Compound	Space group	Case	Method	Result
TaRh$_{2}$Al	P4/mmm	under uniaxial strain of -1% in the [110] direction	PBEsol	average volume per atom 14 A^3/atom
NbPt$_{2}$Se$_{6}$	C2/m	-	r2SCAN+D3(BJ)	near-Fermi-level density of states (DOS, window half-width ≈ 0.2 eV) 0.503 states/eV per atom
CoPd2PtTe6	R-3	at 0.5 GPa	r2SCAN	volume change -0.693 %
Cr$_{4}$Cu$_{2}$CN	Pmm2	under uniaxial strain of +0.75% in the [001] direction	PET-OMat-S (machine-learned potential)	strain energy per atom 0.319 meV/atom; σ$_{uniaxial}$ (tensile > 0) 1.312 GPa